DFT results

r²SCAN run on YAg2Sn5Te8 in I4/mmm, No. 139 finished: magnetic moment per atom = 0.00 μB per atom
r2SCAN+rVV10 run on KGa5Ge3Si12Se4 in P-3m1 finished: enthalpy of formation = -0.27 eV per atom
r²SCAN run on Ni7Si16H in R3m, No. 160, spin-paired calculation finished: atomic volume = 13.0 Å³ per atom
r2SCAN+rVV10 run on Mg2ZnWN4 in Pmn21, No. 31 finished: atomic volume = 12.5 Å³ per atom
r²SCAN run on SrB4N5H in P21/c, No. 14 finished: Wulff area fraction of the main facet family = 36 %, equilibrium crystal shape (ECS) flatness = 1.52
r2SCAN+rVV10 run on LiSr2CuAs2 in P-6m2 finished: enthalpy of formation = -1.07 eV per atom
GGA-PBEsol run on MoRe2B in Cmcm, No. 63 finished: atomic volume = 12.4 Å³ per atom
r2SCAN+rVV10 run on BaAuInS3 in Cmcm, (112) surface (remark: perhaps lowered by a distortion) finished: surface energy per unit area = 0.46 J m⁻²
r²SCAN run on YAu3(100) surface in Pmmn, No. 59 finished: workfunction = 4.10 eV
r²SCAN run on BaSrYCu4O8 in Amm2 finished: magnetic moment per atom = 0.00 μB per atom
r²SCAN run on Li2CaTiO4 in P3121, No. 152 finished: bulk modulus B = 67 GPa
r²SCAN run on RbCuGaAlS4 in C2/c, No. 15 finished: atomic volume = 22.4 Å³ per atom